Calculated properties

- TaMoAsP [Imm2]: r2SCAN-L volume 16.1 Å³/atom
- KRhSe2 [P-3m1, #164]: DFT-PBEsol (remark: doubtful) static dielectric constant 13.7
- BaAu2SnS2Se2 [C2, #5]: hybrid DFT (HSE06) (remark: without LO-TO splitting) highest zone-center phonon frequency 335 cm-1
- NaTlAu2Te2 [P-3m1, #164]: DFT-PBEsol (remark: without LO-TO splitting) highest zone-center phonon frequency 139 cm-1
- AgIn3As2S2 [P-4m2, #115], P = 4.5 GPa: DFT (r2SCAN) volume 24.8 Å³/atom
- CuBiZrS4 [Imma, #74]: PET-OMat-S (machine-learned potential) shear modulus (Hill average) 30.08 GPa, Young's modulus (Hill average) 78.06 GPa, Poisson's ratio (Hill average) 0.297, longitudinal speed of sound in a polycrystal 4.498 km/s, transverse speed of sound in a polycrystal 2.415 km/s, elastic Debye temperature 283.9 K
- LiMgZrAu [F-43m]: PBE0 theoretical smallest direct gap 1.197 eV
- CsCaI3 [Cmcm, #63], same cell size and shape as CsPbI3: DFT (r2SCAN) (remark: without LO-TO splitting) highest zone-center phonon frequency 169 cm-1
- RbNaBe2P2 [P4mm, #99]: DFT-PBEsol lowest optical phonon at the zone centre (negative if imaginary) 95.22 cm⁻¹
- Fr2KBr3 [P-3m1, #164]: hybrid DFT (HSE06) theoretical band gap 5.04 eV
- Pb5SnS4Se2 [P-3m1, #164]: r2SCAN+rVV10 theoretical smallest direct gap 0.350 eV
- Cs2CaI4 [I4/mmm, #139], biaxially strained by +1.6% in the (001) plane: DFT (r2SCAN) lattice constant a 6.228 Å, lattice constant c 19.15 Å, density 3.638 g/cm³, mean distance to the nearest neighbour 3.312 Å, shortest distance from Ca to its first shell of neighbours 3.106 Å, longest distance from Ca to its first shell of neighbours 3.114 Å
- Hf4S5Se3 [Pm, #6]: rVV10 (remark: without LO-TO splitting) highest zone-center phonon frequency 308 cm-1
- Zr2TaC2 [C2/c, #15]: DFT (r2SCAN) density 8.701 g/cm³, mean distance to the nearest neighbour 2.211 Å, lattice constant a 5.590 Å, lattice constant b 9.954 Å, lattice constant c 5.580 Å, β of the conventional cell 107.7 °
- Cr3Co4Zn [R-3m, #166]: BEEF-vdW net magnetic moment 1.01 μB/atom
- SrLa2Se2F4 [I4/mmm, #139]: r2SCAN+D3(BJ) formation energy -3.67 eV/atom